According to rev-vdW-DF2, SiCl₂F adsorbed on the Co/Si termination of CoSi(100) has a nearest surface Co distance from adsorbate Si of 2.22 Å, a nearest surface Co distance from adsorbate Cl of 2.38 Å, a length of the F–Si bond in the adsorbed state of 1.61 Å and a longest silicon-chlorine bond length in the adsorbate of 2.27 Å.